First-principles data

hydroxylated m-HfO2(-111) slab with 2.3 singly coordinated and 2.3 bridge-bonded OH groups per nm² of surface, surface Hf atom (bonded to 6 O, and to O of the adsorbate; 1.8 Å below the adsorbate-free surface's top heavy atom) beside intact adsorbed EtOH, coverage = 0.76/nm2; PBEsol ΔSCF on r²SCAN+rVV10 geometries (remark: its lab check passed, but had no case like this; less sure for a transition metal in a compound); E_B(Hf 4f7/2) − E_B(substrate Hf 4f7/2): 0.15 eV